Calculated properties

Ca$_{2}$Au$_{3}$InGa$_{4}$ in P$\bar{4}$m2 | HSE06 | mean density of states in a window of roughly ±0.4 eV centred on E$_{F}$: 0.322 states/eV per atom